crystal	system	theory	remark	result
bare Ru(0001)	reaction HfCp(NMe2)3 → Hf(C5H5)(NMe2)2* + NMe2* (HfCp(NMe2)3 = (cyclopentadienyl)tris(dimethylamido)hafnium) at a full inhibitor layer of butyltrihydroxysilane (bound by Si(nBu)(OH)3 → SiC4H11O3* + ½ H2; 5.1 per nm²), 1.57 nm² cell	r²SCAN+rVV10	not checked against measurements; a surface atom is drawn up, over an unknown barrier; from a constrained structure, not a true saddle	E_TS relative to the separated reactants 5.33 eV; reaction barrier from the adsorbed state 6.04 eV; shift of the transition-state energy by the inhibitor, inhibited less uninhibited surface, each at its best site 7.81 eV
NH-terminated TiN(111) (a full NH monolayer on the sites of the next N layer)	reaction N-H* + MoF6 → N-MoF5* + HF, 10 Pa gas pressure, 0.93 nm² cell	transition-state theory on r²SCAN+rVV10	not checked against measurements	Arrhenius desorption energy E_des of the gaseous product, T = 250 °C 0.57 eV; lg(A/s⁻¹), desorption of the gaseous product, T = 250 °C 15.5; log10 of the desorption rate constant of the gaseous product in s⁻¹ at 250 °C 10.0
amorphous Ta2O5 with 4.7 OH per nm², carrying the product of O-H* + RuCpEt(CO)2 → O-Ru(C5H5)(CO)2* + C2H6	H2 adsorbed, 1.27 nm² cell, gas at 10 Pa	transition-state theory on rev-vdW-DF2//r²SCAN+rVV10	not checked against measurements; one patch of a glass that a learned potential made; the slab has a lower form	log10 of the equilibrium fractional coverage of the molecular (non-dissociated) precursor state at 250 °C, ignoring its reactions -8.0
F-terminated amorphous Al2O3 (7.2 F nm⁻²)	reaction F* + Hf(MeCp)2Me(OMe) → Me* + Hf(MeCp)2F(OMe) (Hf(MeCp)2Me(OMe) = methoxo(methyl)bis(methylcyclopentadienyl)hafnium), supercell area of 2.22 nm²	r²SCAN+rVV10	an unconfirmed saddle; one patch of a glass that a learned potential made; the slab has a lower form	transition-state Bader charge of the reacting Al atom 2.57 e; transition-state Bader charge of the reacting F atom -0.89 e; transition-state Bader charge of the reacting Hf atom 2.33 e; transition-state Bader charge of the reacting C atom -0.76 e
wurtzite CoO(0001) with 5.7 bridging OH per nm² (a model of cobalt's native oxide)	trimethoxy(propyl)silane adsorbed, 1.40 nm² cell	r²SCAN+rVV10	not checked against measurements; includes a rearrangement of the surface	molecular adsorption energy (negative if bound) -1.51 eV
amorphous MoO3 with 4.1 OH·nm⁻² representing the native oxide on molybdenum, following the surface reaction O-H* + MoF6 → O-MoF5* + HF	reaction MoF5* + H2 → MoHF4* + HF, supercell area of 1.46 nm²	rev-vdW-DF2//r²SCAN+rVV10	not checked against measurements; one patch of a glass that a learned potential made; the precursor's own reaction is doubtful	reaction energy including product desorption, relative to the separated reactants 1.22 eV
amorphous SiO2 with 4.1 OH per nm²	reaction O-H* + Ru(EtCp)2 → O-Ru(EtCp)* + EtCpH (Ru(EtCp)2 = bis(ethylcyclopentadienyl)ruthenium) at a full inhibitor layer of benzoic acid (bound by PhCOOH + OH* → C7H5O2* + H2O; 3.4 per nm²), less one molecule per cell,, 1.45 nm² cell, gas at 10 Pa	transition-state theory on HSE06-D3(BJ)//r²SCAN+rVV10	not checked against measurements; one patch of a glass that a learned potential made; the slab has a lower form; with estimated vibrations	log₁₀ of the net reaction rate per surface site (s⁻¹) at 150 °C, side reactions ignored -38.2; log₁₀ of the net reaction rate per surface site (s⁻¹) at 250 °C, side reactions ignored -31.4; log₁₀ of the net reaction rate per surface site (s⁻¹) at 350 °C, side reactions ignored -26.9
hydroxylated monoclinic ZrO2(-111), with 4.5 bridging OH per nm², carrying the product of O-H* + Ru(EtCp)(dmpd) → O-Ru(EtCp)* + Hdmpd	H2 adsorbed, supercell area of 1.33 nm²	r²SCAN+rVV10	includes a rearrangement of the surface	change in the surface-normal dipole moment per cell on adsorption, positive if its positive end is on the vacuum side -0.11 e Å; ZPE correction to the adsorption energy 0.10 eV; harmonic adsorption entropy at 250 °C and 1 bar -99 J/(mol K)
bare Mo(110)	MoCl5 adsorbed on a full inhibitor layer of hexanethiol (bound by HexSH → C6H13S* + ½ H2; 5.9 per nm²), less one molecule per cell,, 1.54 nm² cell	r²SCAN+rVV10	not checked against measurements; it binds more strongly between the inhibitors; the adsorbed precursor is ionized, so this holds only at about one per cell; the reference layer relaxed to a lower form	molecular adsorption energy (negative if bound) -1.80 eV
bare W(110)	inhibitor layer of pinacolborane (bound by HBpin → BC6H12O2* + ½ H2), 1.48 nm² cell	RPBE//r²SCAN+rVV10	r2SCAN+rVV10 missed its lab check on layers' densities and losses	saturation packing density, limited by available sites or by a loss of over 1.6 eV in energy gain relative to the first molecule 2.7 molecules per nm²
Cu (111), bare	reaction Ru(EtCp)2 → C14H17Ru* + H* (by C-H scission; Ru(EtCp)2 = bis(ethylcyclopentadienyl)ruthenium) at a full inhibitor layer of butylsilane (bound by SiH3(nBu) → SiC4H11* + ½ H2; 6.1 per nm²), less one molecule per cell,, 10 Pa gas pressure, 1.48 nm² cell	transition-state theory on optB88-vdW//r²SCAN+rVV10	not checked against measurements; an unconfirmed saddle; with estimated vibrations	E_a(from adsorbed state, 250 °C) in the Arrhenius rate law 2.85 eV; log k (base 10, k in s⁻¹) for the surface reaction from the adsorbed state at 250 °C -13.5; lg of the reactive collision probability at the surface at 250 °C -22.1
amorphous Si3N4 with 4.3 NH2 and 4.3 NH per 100 Å² of surface	reaction N-H* + MoCp2H2 → N-MoH2(C5H5)* + CpH (MoCp2H2 = bis(cyclopentadienyl)dihydridomolybdenum) at a full inhibitor layer of acetic acid (bound by AcOH + NH2* → C2H3O2* + NH3; 4.3 per nm²), supercell area of 1.16 nm²	optB88-vdW//r²SCAN+rVV10	not checked against measurements; from a constrained structure, not a true saddle; its edge-sharing tetrahedra may be unusually reactive; one patch of a glass that a learned potential made; the slab has a lower form	E_TS relative to the separated reactants 2.24 eV; reaction barrier from the adsorbed state 3.28 eV; shift of the transition-state energy by the inhibitor, inhibited less uninhibited surface, each at its best site 1.12 eV